{"compound": "tungsten mononitride", "space_group": "P63/mmc", "method": "AM05", "remark": "doubtful: it includes the strain energy of another functional's geometry", "formation energy per atom [eV atom⁻¹]": -0.49, "observed": "WN (δ, WC-type, P-6m2): formation enthalpy -24.5 kJ/mol (298 K)"}
{"compound": "LiBeSb", "space_group": "P63mc", "method": "PW91", "formation energy per atom [eV atom⁻¹]": -0.28}
{"compound": "Co5Al2Cu intermetallic", "space_group": "P3m1", "method": "LDA", "formation energy per atom [eV atom⁻¹]": -0.08}
{"compound": "Bi5SbSe4Te5", "space_group": "P3m1", "method": "SevenNet-0+D3(BJ) (machine-learned potential)", "formation energy per atom [eV atom⁻¹]": -0.30}
{"compound": "W2MoSi6 (tungsten molybdenum silicide)", "space_group": "C2/m", "method": "PET-OMat-S (machine-learned potential)", "formation energy per atom [eV atom⁻¹]": -0.38}
{"compound": "C5Si3W2", "space_group": "I-4m2", "method": "PET-MAD-S 1.6 (machine-learned potential)", "formation energy per atom [eV atom⁻¹]": 0.10}
{"compound": "LaNbC2 (lanthanum niobium carbide)", "space_group": "R-3m", "method": "PBEsol", "formation energy per atom [eV atom⁻¹]": -0.18}
{"compound": "SnTiMoSe6 (tin titanium molybdenum selenide)", "space_group": "Cm", "method": "LDA", "formation energy per atom [eV atom⁻¹]": -0.61}
{"compound": "InBP2", "space_group": "P-4m2", "method": "PBEsol", "formation energy per atom [eV atom⁻¹]": 0.04}
{"compound": "ScCu3Ga2O6", "space_group": "C2/m", "method": "r2SCAN", "formation energy per atom [eV atom⁻¹]": -1.85}
{"compound": "TaNbO5 (tantalum niobium oxide)", "space_group": "I4mm", "method": "optB88-vdW", "formation energy per atom [eV atom⁻¹]": -2.83}
{"compound": "ordered Hf0.25Ti0.75Si", "space_group": "P21/m", "system": "P21/m ordering, 30% unlike pairs", "method": "r2SCAN", "formation energy per atom [eV atom⁻¹]": -0.80}
{"compound": "AsCNi8", "space_group": "P4/mmm", "method": "PBE", "remark": "doubtful: it includes the strain energy of another functional's geometry", "formation energy per atom [eV atom⁻¹]": 0.56}
{"compound": "FeCoPtNi", "space_group": "Pmmm", "method": "PBEsol", "formation energy per atom [eV atom⁻¹]": -0.13}
{"compound": "Al3AsGaSb3", "space_group": "Cm", "method": "PBEsol", "formation energy per atom [eV atom⁻¹]": -0.16}
{"compound": "InTaCl8 (indium tantalum chloride)", "space_group": "P2", "method": "LDA", "remark": "doubtful: it relaxed to a cell whose proportions differ from the given one's by over 8%", "formation energy per atom [eV atom⁻¹]": -1.38}
{"compound": "Hf5Si3", "space_group": "P63/mcm", "method": "PET-OMAD-S (machine-learned potential)", "formation energy per atom [eV atom⁻¹]": -0.80, "observed": "formation enthalpy -133.5 kcal/mol (298 K)"}
{"compound": "AsInS2Te", "space_group": "Imm2", "method": "PET-OMat-S (machine-learned potential)", "formation energy per atom [eV atom⁻¹]": -0.12}
{"compound": "ZrSnS2Se2", "system": "sheet", "method": "PBE", "formation energy per atom [eV atom⁻¹]": -0.84}
{"compound": "PbZnH4 (lead zinc hydride)", "space_group": "P4/mmm", "method": "SCAN", "remark": "doubtful: it includes the strain energy of another functional's geometry", "formation energy per atom [eV atom⁻¹]": 0.55}
{"compound": "potassium peroxide", "space_group": "P-62m", "method": "RPBE", "remark": "doubtful: it includes the strain energy of another functional's geometry", "formation energy per atom [eV atom⁻¹]": -0.86, "observed": "K2O2 (Cmce): formation enthalpy -496 kJ/mol (298 K)"}
{"compound": "BiGeSbTe4", "space_group": "I-4m2", "method": "WC", "formation energy per atom [eV atom⁻¹]": -0.01}
{"compound": "In5GaAs5Sb", "space_group": "P3m1", "method": "PET-MAD-S 1.6 (machine-learned potential)", "formation energy per atom [eV atom⁻¹]": -0.33}
{"compound": "AuMnSb (gold manganese antimonide)", "space_group": "I-4m2", "method": "PBEsol", "formation energy per atom [eV atom⁻¹]": 0.19}
{"compound": "GeNi6Pd2Si7", "space_group": "Pm", "method": "PET-OMat-S (machine-learned potential)", "formation energy per atom [eV atom⁻¹]": -0.44}
{"compound": "W4Se5Te3", "space_group": "Cm", "method": "PBE+D3(BJ)", "formation energy per atom [eV atom⁻¹]": -0.35}
{"compound": "AuInH4 (gold indium hydride)", "space_group": "Cmmm", "method": "SevenNet-0 (machine-learned potential)", "remark": "doubtful: it includes the strain energy of another functional's geometry", "formation energy per atom [eV atom⁻¹]": 0.33}
{"compound": "WRuSi4 (tungsten ruthenium silicide)", "space_group": "C2/m", "method": "r2SCAN", "remark": "doubtful: it includes the strain energy of another functional's geometry", "formation energy per atom [eV atom⁻¹]": -0.24}
{"compound": "Ag2NaS4Sb", "space_group": "I-42m", "method": "SevenNet-l3i5 (machine-learned potential)", "formation energy per atom [eV atom⁻¹]": -0.35}
{"compound": "Hf3TiSi4", "space_group": "Cmmm", "method": "MACE-MPA-0 (machine-learned potential)", "formation energy per atom [eV atom⁻¹]": -0.52}
{"compound": "Pb3Ti2SnO9 (lead titanium tin oxide)", "space_group": "Cm", "method": "MACE-MPA-0 (machine-learned potential)", "formation energy per atom [eV atom⁻¹]": -2.15}
{"compound": "InNPTl", "space_group": "R3m", "method": "PBEsol", "formation energy per atom [eV atom⁻¹]": 0.37}